Computed values

## YNiBC [P4/nmm]
DFT (r2SCAN) results
dNN(B–C): 1.49 Å
dNN(Ni–B): 2.09 Å
dNN(Y–C): 2.44 Å